Compound & Space group & Theory & Result \\
\hline
ordered Rb₄PtAs₀.₅P₁.₅ & Cm, monoclinic & MACE-MPA-0 (machine-learned potential) & GH 4.59 GPa; modulus of elasticity (Hill average) 12.50 GPa; highest Gamma-point phonon wavenumber of the calculated cell 360.9 cm-1; Rb₄PtAs₂–Rb₄PtP₂ mixing energy (R3̄m endmembers as reference) -0.692 meV atom⁻¹; Hill-averaged Poisson ratio 0.362; aggregate compressional wave velocity VP 2.392 km/s \\
W5Al & C2/m & EAM (force field) & GH 116.1 GPa; modulus of elasticity (Hill average) 298.3 GPa; highest Gamma-point phonon wavenumber of the calculated cell 320.3 cm-1; Hill-averaged Poisson ratio 0.285; aggregate compressional wave velocity VP 4.893 km/s; S-wave velocity of the polycrystalline material 2.683 km/s \\
K₄As₃PH₄ & P1, triclinic & PET-MAD-S 1.6 (machine-learned potential) & GH 5.16 GPa; modulus of elasticity (Hill average) 13.46 GPa; highest Gamma-point phonon wavenumber of the calculated cell 2121 cm-1; KPH–KAsH mixing energy (P1 endmembers as reference) 4.807 meV atom⁻¹; Hill-averaged Poisson ratio 0.304; aggregate compressional wave velocity VP 2.939 km/s \\
ScAgTe2O8 & Cmmm & MACE-MPA-0 (machine-learned potential) & GH 42.13 GPa; modulus of elasticity (Hill average) 112.8 GPa; Hill-averaged Poisson ratio 0.338; aggregate compressional wave velocity VP 5.550 km/s; S-wave velocity of the polycrystalline material 2.744 km/s; ΘD (elastic) 387.5 K \\